{"compound": "Cu3MnSe4", "space_group": "P-43m, cubic", "method": "r2SCAN", "C_abs/V of a small sphere in water (400–700 nm) [μm²/μm³]": 14, "C_abs/V of a small sphere in water (700–1350 nm) [μm²/μm³]": 12}